Calculated properties

formula, symmetry, case, method, Weiss temperature θ from exchange constants fitted to HSE06 spin-configuration energies [K], expt.
HgCr2O4, Fd-3m, transition: Curie, HSE06 fit to orders, 18, Curie-Weiss temperature = -32 K (spinel)
TiV2O4, Fd-3m, transition: Néel, HSE06 fit to orders, -1301, -